- short-circuited Ru(0001)/wurtzite Al0.67Sc0.33N(0001)/Ru(0001) capacitor, 6 cation planes thick, ordered alloy with zigzag chains of the rarer cation, hcp Ru strained to fit the film, abrupt single-domain model, at the interface that the polarization points away from: r²SCAN+rVV10 (remark: not checked against measurements) areal density of contacts from the film's N to the electrode's Ru 16.9 per nm², shortest length of contacts from the film's N to the electrode's Ru 2.06 Å, mean length of contacts from the film's N to the electrode's Ru 2.29 Å, areal density of contacts from the film's Al to the electrode's Ru 13.3 per nm², shortest length of contacts from the film's Al to the electrode's Ru 2.69 Å, mean length of contacts from the film's Al to the electrode's Ru 2.91 Å